Within PBEsol, a Sc-on-Al antisite defect (Sc_Al) in AlSc (space group Pm-3m) (remark: it's magnetic in only some functionals) is found to have a Sc defect site moment along the supercell's total magnetic moment of 0.00 Bohr magnetons.